Calculations on orthorhombic La7Bi3N2 (Cmmm, no. 65) with HSE06 yield an average DOS within approximately ±0.4 eV of the Fermi level of 0.637 states/eV per atom.